{"formula": "first reaction intermediate formed when H3PO4 breaks the Sc-N bond of Sc(OH)2(H2O)-NHSc(OH)2(H2O) (a model cluster for ScN) in water", "case": "3 further explicit waters, etchant at 1 mol/L, a path on which the metal first binds the new group; at this point: with the bond whole and a new group other than water on the metal", "xc": "B3LYP-D4/C-PCM", "internuclear distance of the scissile Sc–N bond to the leaving group [Å]": 2.206}